First-principles data

formula, case, theory, remark, std. dev. over atoms of the initial-state Ga 2p BE shift [eV]
coherent epitaxial film of AlAs on the (001) surface of GaAs, mean line of the regular Ga atoms inside the GaAs in a stack, PBEsol on HSE06 geometries, one small model of the interface, 0.00